Within r2SCAN, FrCsPb2F6 in Fm-3m (remark: doubtful: the cell and its end members may not have kept one structure) is found to have a mixing enthalpy with respect to Pm-3m FrPbF₃ and Pm-3m CsPbF₃ of 0.159 meV/atom.
monoclinic PbGeSn₂S₃Se in Pm was studied in SOGGA, where its formation energy per atom equals -0.40 eV per atom.
tetragonal ZrPd₂Zn₃ in P4mm was studied in HSE06, where its formation energy per atom equals -0.51 eV per atom.
cubic NbIrTiAl in F-43m (fixed NbIrCuAl cell) was studied in PET-OMat-S (machine-learned potential), where its frequency of the lowest Γ-point optical mode (negative values denote imaginary frequencies) equals 159.3 cm-1.
Within r2SCAN+D3(BJ), monoclinic Na₂CdSnSe₂S₂ in C2 is found to have a conduction-band effective mass of 0.29 m_0.
Within PBEsol, V5Mo in P-3m1 (+2.4% biaxial strain in the (0001) plane, other dimensions held) is found to have a near-Fermi-level density of states (DOS, window half-width ≈ 0.2 eV) of 1.464 states/eV per atom, a strain energy of 20.31 meV/atom and an average of the two in-plane principal stresses (tension taken as positive) of 9.563 GPa.
trigonal CsK₂I₃ in P-3m1 was studied in r2SCAN, where its volume per atom equals 49.0 Å3/atom.
Sn2PtS3Se3 in Cm (at 1 GPa) was studied in r2SCAN+rVV10, where its frequency of the lowest Γ-point optical mode (negative values denote imaginary frequencies) equals 56.36 cm-1.